Simulation summary

Mn impurity at the bcc-Mo Σ11(113)[1-10] STGB, substitutional at a Mo site 2.3 Å from the GB plane, one solute per 0.99 nm² | r2SCAN (remark: this method missed its lab check) | energy change on moving the solute from a substitutional site in bulk Mo to the segregation site: -0.13 eV